We ran DD-RSH-CAM on interstitial O in YAl3N4 (Cm) (an ordered alloy) and found that its nearest-neighbor O-N distance (charge state 0) is 1.49 Å and its nearest-neighbor O-Al distance (charge state -2) is 1.73 Å.

We ran DD-RSH-CAM on interstitial O in GaAl7N8 (Cm) (an ordered alloy) and found that its nearest-neighbor O-N distance (charge state +1) is 1.35 Å, its nearest-neighbor O-N distance (charge state 0) is 1.44 Å and its nearest-neighbor O-Al distance (charge state -2) is 1.76 Å.